Crystal; Symmetry; System; Functional; Result
rhombohedral Na2PbF6 (sodium hexafluoroplumbate(IV)); R-3; -; hybrid DFT (HSE06); calculated minimum vertical gap between the valence and conduction bands 5.36 eV
solid solution of 20% Si in Ge grown at 800 °C and containing 10^19.7 Ga dopant atoms per cm³; -; -; VASP (PBEsol with hybrid band edges); "base-10 logarithm of the hole concentration per cm³ 19.70; log10 of the compensating charge density in cm⁻³ 12.43; log10 of the solid solubility limit in atoms/cm³ 20.44; thermodynamic supersaturation -0.393 eV"
Al2O3: the α-Al2O3(0001) surface with 1 Cl, 1 F and 2 H added, and 1 O removed, structure f0c656; -; -; our DFT code (PBEsol); net change in energy since the start -1.03 eV
Se in Al31Ga16B1N48 at −1% strain; -; -; HSE (32% exact exchange) with Kumagai-Oba charge correction; "depth of the transition level between the +1 and −1 charge states 0.492 eV; defect correlation energy U 0.111 eV; defect photoionization energy 1.36 eV"
trigonal Ni2PdSb3Te; P3m1; -; DFT (r2SCAN); magnetic moment 0.00 Bohr magnetons per atom
TiPtH; P4/nmm; (001) surface; DFT (r2SCAN); electron work function 4.59 eV
C in Al43Ga3In2N48 at +2% strain; -; -; HSE (32% exact exchange) with Kumagai-Oba charge correction; "depth of the transition level between the +1 and −1 charge states 1.34 eV; defect correlation energy U 0.815 eV"
H2N–Si(O)–Si–OH dimers; -; -; DFT-PBE; steric and strain contribution to the energy 0.80 eV per dimer
NC–Si–Si–H dimer with O inserted into the dimer bond; -; -; DFT-PBE; "steric and strain contribution to the energy 0.33 eV per dimer; ionization potential 6.87 eV"
Th16As2O29; I-42m; no spin; DFT (r2SCAN); average volume per atom 16.0 Å³ per atom
orthorhombic AlO2Tl; Pna2_1; -; DFT (r2SCAN); calculated bandgap 3.07 eV
monoclinic F4H2Mg; P2_1/c; -; r2SCAN+rVV10; E_form -2.60 eV/atom